Calculated properties

a mean-field microkinetic model on RPBE//rev-vdW-DF2 (worse than guessing on published processes) gives thermal atomic layer deposition of MoSi₂ from Mo(C₆H₆)₂ followed by SiCl₄ and then H₂ on the Mo/Si-terminated (110) surface of tetragonal MoSi₂ (doses: 10 Pa for 2 s then 100 Pa for 10 s then 100 Pa for 10 s, with 5 s purges) (remark: this model missed its lab check; the model has no sink for the precursor's carbon, so any that stays limits growth; etching; that may be false, as this functional puts deposition too far uphill; etching may be this functional's error) a net growth per cycle (GPC) of Mo at 400 °C of -0.61 atoms/nm² and a net growth per cycle (GPC) of Si at 400 °C of -1.2 atoms/nm².

a mean-field microkinetic model on rev-vdW-DF2 (worse than guessing on published processes) predicts that Mo growth on Mo(110) by thermal ALD, half-cycle A: Mo(C₆H₆)₂, half-cycle B: N₂O (doses: 10 Pa for 2 s then 100 Pa for 10 s, with 5 s purges) (remark: this model missed its lab check; the model has no sink for the precursor's carbon, so any that stays limits growth; saturation is unsure, as dense layers rebuild the surface; unlimited, CVD-like growth from an endless supply of gas, with solid C favoured; the precursor alone deposits more if its residues can form a compound) has a net growth per cycle (GPC) of Mo at 400 °C of 54 atoms/nm².

a mean-field microkinetic model on r2SCAN+rVV10//rev-vdW-DF2 (worse than guessing on published processes) predicts that Mo₅Si₃ growth on the Si-terminated Mo₅Si₃(110) surface by thermal ALD with sequential pulses of Mo(N(CH₃)₂)4 and then SiH₄ (doses: 10 Pa for 2 s then 100 Pa for 10 s, with 5 s purges) (remark: this model missed its lab check; growth from the precursor alone may be false; the model has no sink for the precursor's carbon, so any that stays limits growth; saturation is unsure, as dense layers rebuild the surface; no growth of Mo5Si3, with solid SiC favoured; that may be false, as this functional puts deposition too far uphill; the precursor alone deposits more if its residues can form a compound; not yet steady) has a net growth per cycle (GPC) of Mo at 300 °C of 0.095 atoms/nm² and a net growth per cycle (GPC) of Si at 300 °C of 0.19 atoms/nm².